We ran HSE06 on the (010) surface of Co3Si (Cmcm) (11.0 Å film) (remark: doubtful: the cells may be in different spin or electronic states, so their differences needn't come from the stated change) and found that its net spin moment is 1.23 μB/atom.

When the Cr2FeAl(110) surface (F-43m, #216) (4.0-Å-thick slab) is calculated with PBEsol+SOC (remark: doubtful), the net spin moment is 0.51 μB/atom.

When MnRu5Al10 (I4mm) is calculated with PBEsol, the net spin moment is 0.10 μB/atom.

We ran HSE06 on Sr2MnBiO6 (C2/m, #12) and found that its net spin moment is 0.36 μB/atom.